zinc-blende GaAs (F-43m) by AFQMC on cohesion (with the RPA's size correction) -> auxiliary-field QMC cohesive energy E_coh 3.39 eV atom⁻¹, correlation fraction of the cohesive energy (E_coh^corr/E_coh) 49 % [experiment: cohesive energy = 3.26 eV per atom (printed per chemical bond, four bonds per atom pair)]
Zn2OS (I-42d) by AFQMC on cohesion (with the RPA's size correction) -> auxiliary-field QMC cohesive energy E_coh 3.42 eV atom⁻¹, correlation fraction of the cohesive energy (E_coh^corr/E_coh) 40 %
MoWBeZnN4 (R3m) by AFQMC on cohesion (with the RPA's size correction) -> auxiliary-field QMC cohesive energy E_coh 5.61 eV atom⁻¹, correlation fraction of the cohesive energy (E_coh^corr/E_coh) 63 %
MoLi4O5 (P-1) by AFQMC on cohesion (with the RPA's size correction) -> auxiliary-field QMC cohesive energy E_coh 4.92 eV atom⁻¹, correlation fraction of the cohesive energy (E_coh^corr/E_coh) 46 %
beta-SeO2 by AFQMC on cohesion (with the RPA's size correction) -> auxiliary-field QMC cohesive energy E_coh 3.41 eV atom⁻¹, correlation fraction of the cohesive energy (E_coh^corr/E_coh) 74 %
cristobalite-type GeO2 (P41212) by AFQMC on cohesion (with the RPA's size correction) -> auxiliary-field QMC cohesive energy E_coh 4.97 eV atom⁻¹, correlation fraction of the cohesive energy (E_coh^corr/E_coh) 40 % [experiment: GeO2 (phase not stated): cohesive energy = 340.9 kcal/mol, or 4.928 eV per atom (atomization energy per formula unit)]
layered α-AlLiO2 by AFQMC on cohesion (with the RPA's size correction) -> auxiliary-field QMC cohesive energy E_coh 5.70 eV atom⁻¹, correlation fraction of the cohesive energy (E_coh^corr/E_coh) 30 %
Be4MgCaP4 (P2/m) by AFQMC on cohesion (with the RPA's size correction) -> auxiliary-field QMC cohesive energy E_coh 3.88 eV atom⁻¹, correlation fraction of the cohesive energy (E_coh^corr/E_coh) 37 %
cristobalite-type BAsO4 by AFQMC on cohesion (with the RPA's size correction) -> auxiliary-field QMC cohesive energy E_coh 5.24 eV atom⁻¹, correlation fraction of the cohesive energy (E_coh^corr/E_coh) 40 %
ZrHPO4F2 (P2) by AFQMC on cohesion (with the RPA's size correction) -> auxiliary-field QMC cohesive energy E_coh 5.58 eV atom⁻¹, correlation fraction of the cohesive energy (E_coh^corr/E_coh) 33 %
InLiS (P4/nmm) by AFQMC on cohesion (with the RPA's size correction) -> auxiliary-field QMC cohesive energy E_coh 3.28 eV atom⁻¹, correlation fraction of the cohesive energy (E_coh^corr/E_coh) 42 %
Li2Be4SiP2 (I4/mmm) by AFQMC on cohesion (with the RPA's size correction) -> auxiliary-field QMC cohesive energy E_coh 3.60 eV atom⁻¹, correlation fraction of the cohesive energy (E_coh^corr/E_coh) 37 %